First-principles data

Q: What does DFT-r2SCAN give for RhGdP (I4<sub>1</sub>md, tetragonal)?
A: The avg. E<sub>bind</sub> of interstitial H is 0.32 eV atom⁻¹, the volume expansion upon H insertion is 3.3 %, the number of H atoms inserted per formula unit is 1, the energy above competing phases after full H insertion is -15 meV per atom and the average binding energy E<sub>b</sub> of the hydrogen filling the structure is 0.32 eV.

Q: What does DFT-r2SCAN give for Sn<sub>2</sub>MgGd<sub>2</sub> (P4/mbm, tetragonal) (element: H)?
A: The avg. E<sub>bind</sub> of interstitial H is 0.35 eV atom⁻¹, the volume expansion upon H insertion is -1.2 %, the number of H atoms inserted per formula unit is 0.5, the energy above competing phases after full H insertion is 14 meV per atom and the unsigned volume change on hydrogen uptake, per atom taken up is 3.2 Å^3.

Q: What does DFT-r2SCAN give for Hf3Mn2Ir (P-3m1) (element: H)?
A: The avg. E<sub>bind</sub> of interstitial H is 0.29 eV atom⁻¹, the volume expansion upon H insertion is -1.8 %, the number of H atoms inserted per formula unit is 3, the energy above competing phases after full H insertion is 159 meV per atom and the unsigned volume change on hydrogen uptake, per atom taken up is 0.6 Å^3.